DFT results

rhombohedral LaAlO3 [R-3c], F on O's site | HSE06 (remark: this charge state isn't settled) | dNN(F–Al) at q = +1 2.02 Å | F dopant offset from the lattice site at q = +1 0.01 Å